Task: estimate the DD-r2SCANH result for LiAlC (R3̄m).
Answer: calculated band gap 2.09 eV

Task: estimate the r²SCAN result for La₃RhO₇ (Cmcm).
Answer: calculated band gap 0.05 eV

Task: estimate the HSE06 result for ordered SnSe₁.₅S₀.₅ (Pmmn).
Answer: calculated band gap 1.14 eV

Task: estimate the HSE06+D3 result for Li₂BaGeTe₄ (I4̄2m).
Answer: calculated band gap 0.73 eV